Task: estimate the transition-state theory on optB88-vdW//r2SCAN+rVV10 result for bis(cyclopentadienyl)dihydridomolybdenum adsorbed on a full inhibitor layer of acetylacetone (enol) (bound by Hacac + NH2* → C5H7O2* + NH3; 3.4 per nm²) on a-Si3N4 with 4.3 NH2/nm² and 4.3 NH/nm² (cell footprint 1.16 nm²) (remark: not checked against measurements; one patch of a glass that a learned potential made; the slab has a lower form; with estimated vibrations).
Answer: activation energy for molecular desorption from the Arrhenius equation at 250 °C 0.71 eV, log10 k_des (k_des in s⁻¹) for desorption of the intact molecule at 150 °C 8.6, log10 k_des (k_des in s⁻¹) for desorption of the intact molecule at 250 °C 10.2 and log10 k_des (k_des in s⁻¹) for desorption of the intact molecule at 350 °C 11.3

Task: estimate the transition-state theory on rev-vdW-DF2//r2SCAN+rVV10 result for MoOCl4 adsorbed on a full inhibitor layer of acetylacetone (enol) (bound by Hacac → C5H7O2* + ½ H2; 2.7 per nm²), less one molecule per cell, on bare tungsten(110) (cell footprint 1.48 nm²) (remark: not checked against measurements; with estimated vibrations).
Answer: activation energy for molecular desorption from the Arrhenius equation at 400 °C 5.29 eV, log10 k_des (k_des in s⁻¹) for desorption of the intact molecule at 250 °C -33.0, log10 k_des (k_des in s⁻¹) for desorption of the intact molecule at 400 °C -21.6 and log10 k_des (k_des in s⁻¹) for desorption of the intact molecule at 550 °C -14.4

Task: estimate the transition-state theory on HSE06-D3(BJ)//r2SCAN+rVV10 result for tris(tert-butoxy)(hydroxy)silane adsorbed on amorphous SiO2 surface with an OH density of 4.1 nm⁻² (cell footprint 1.45 nm²) (remark: not checked against measurements; one patch of a glass that a learned potential made; the slab has a lower form).
Answer: activation energy for molecular desorption from the Arrhenius equation at 250 °C 1.54 eV, log10 k_des (k_des in s⁻¹) for desorption of the intact molecule at 150 °C 1.4, log10 k_des (k_des in s⁻¹) for desorption of the intact molecule at 250 °C 4.9, log10 k_des (k_des in s⁻¹) for desorption of the intact molecule at 350 °C 7.3 and log10 k_des (k_des in s⁻¹) for desorption of the intact molecule at 450 °C 9.0

Q: What does transition-state theory on r2SCAN+rVV10 give for 1-hexyne adsorbed on bare ruthenium(0001) (cell footprint 1.01 nm²)?
A: The activation energy for molecular desorption from the Arrhenius equation at 250 °C is 3.70 eV, the log10(ν_des / s⁻¹) for desorption of the intact molecule at 250 °C is 19.0, the log10 k_des (k_des in s⁻¹) for desorption of the intact molecule at 150 °C is -25.0, the log10 k_des (k_des in s⁻¹) for desorption of the intact molecule at 250 °C is -16.6, the log10 k_des (k_des in s⁻¹) for desorption of the intact molecule at 350 °C is -10.9 and the log10 k_des (k_des in s⁻¹) for desorption of the intact molecule at 450 °C is -6.8.

Task: estimate the transition-state theory on optB88-vdW//r2SCAN+rVV10 result for H2 adsorbed on amorphous HfO2 with 6.7 OH per nm², carrying the product of O-H* + RuO4 → O-RuO3(OH)* (cell footprint 1.19 nm²) (remark: not checked against measurements; one patch of a glass that a learned potential made).
Answer: activation energy for molecular desorption from the Arrhenius equation at 250 °C 0.06 eV, log10 k_des (k_des in s⁻¹) for desorption of the intact molecule at 150 °C 11.9, log10 k_des (k_des in s⁻¹) for desorption of the intact molecule at 250 °C 12.1, log10 k_des (k_des in s⁻¹) for desorption of the intact molecule at 350 °C 12.2 and log10 k_des (k_des in s⁻¹) for desorption of the intact molecule at 450 °C 12.2

Q: What does transition-state theory on r2SCAN+rVV10 give for HfCl4 adsorbed on a full inhibitor layer of pivalic acid (bound by tBuCOOH → C5H9O2* + ½ H2; 3.4 per nm²), less one molecule per cell, on bare copper(111) (cell footprint 1.48 nm²) (remark: not checked against measurements; the inhibitors move aside, over an unknown barrier; with estimated vibrations)?
A: The activation energy for molecular desorption from the Arrhenius equation at 250 °C is 2.27 eV, the log10(ν_des / s⁻¹) for desorption of the intact molecule at 250 °C is 16.8, the log10 k_des (k_des in s⁻¹) for desorption of the intact molecule at 150 °C is -10.2, the log10 k_des (k_des in s⁻¹) for desorption of the intact molecule at 250 °C is -5.0 and the log10 k_des (k_des in s⁻¹) for desorption of the intact molecule at 350 °C is -1.5.

Task: estimate the transition-state theory on optB88-vdW//r2SCAN+rVV10 result for GaCl3 adsorbed on a full inhibitor layer of (dimethylamino)trimethylsilane (bound by SiMe3(NMe2) → SiC5H14N* + ½ H2; 2.0 per nm²) on bare molybdenum(110) (cell footprint 1.54 nm²) (remark: not checked against measurements; with estimated vibrations).
Answer: activation energy for molecular desorption from the Arrhenius equation at 250 °C 1.97 eV, log10 k_des (k_des in s⁻¹) for desorption of the intact molecule at 150 °C -6.3, log10 k_des (k_des in s⁻¹) for desorption of the intact molecule at 250 °C -1.7 and log10 k_des (k_des in s⁻¹) for desorption of the intact molecule at 350 °C 1.3

Q: What does transition-state theory on r2SCAN+rVV10 give for tetrakis(dimethylamido)hafnium adsorbed on a full inhibitor layer of aniline (bound by aniline + OH* → C6H6N* + H2O; 3.6 per nm²) on native cobalt oxide, modelled as wurtzite CoO(0001) with 5.7 bridging OH/nm² (cell footprint 1.40 nm²) (remark: not checked against measurements; with estimated vibrations)?
A: The activation energy for molecular desorption from the Arrhenius equation at 250 °C is 0.70 eV, the log10(ν_des / s⁻¹) for desorption of the intact molecule at 250 °C is 19.1, the log10 k_des (k_des in s⁻¹) for desorption of the intact molecule at 150 °C is 10.7 and the log10 k_des (k_des in s⁻¹) for desorption of the intact molecule at 250 °C is 12.4.